DFT results

formula; system; method; remark; principal ¹¹⁵In hyperfine value (smallest in size) [MHz]; principal ¹¹⁵In hyperfine value (middle in size) [MHz]; principal ¹¹⁵In hyperfine value (largest in size) [MHz]
bixbyite In2O3; Al incorporated on the In sublattice neighboring Mg incorporated on the In sublattice, charge 0, spin 1/2, on the In site with 6 O at a mean 2.18 Å and the In site with 6 O at a mean 2.19 Å, about C1 symmetry, nucleus: In with 6 O at 2.10 to 2.28 Å, 4.67 Å from the atom with the most spin; HSE06; "a lower, rearranged state exists; the isotropic part lacks core polarization"; -45.7; -54.9; -56.0